Calculated properties

Formula & Case & Method & Remark & Result \\
\hline
a-SiO2 surface at a coverage of 4.1 OH/nm² & band of the O-H stretch of hydrogen-bonded OH bonded to Si (the higher in wavenumber of 2 such; one mode per cell) at the reacting site before the step O-H* + SiMe3(OEt) → O-SiMe2(OEt)* + CH4, supercell cross-section 1.5 nm² & r2SCAN+rVV10 & one small patch, and a learned potential made the glass & average length of the stretching bonds 0.972 Å; Cartesian interatomic force constant along the bond 44.4 eV/Å²; HB length (H...O) 1.90 Å \\
β-phase Si3N4 (0001) surface with areal densities of 6.0 NH2/nm² and 6.0 NH/nm² & band of the Si-N stretch of NH2 bonded to Hf and Si (4 modes per cell) at the reacting site after the step N-H* + Hf(OMe)4 → N-Hf(OMe)3* + MeOH, supercell cross-section 1.5 nm² & DFT-PBEsol & the product may have lower forms & average length of the stretching bonds 1.754 Å \\
(2×1) reconstruction of clean Si(001) & band of the symmetric Ge-H stretch of GeH2 bonded to two Ge (one mode per cell) at the reacting site after the step Ge2H6(g) → Ge2H5* + H* (at the two atoms of one dimer (bare Ge and bare Ge)), supercell cross-section 2.4 nm² & DFT-PBEsol & the product may have lower forms & average length of the stretching bonds 1.541 Å \\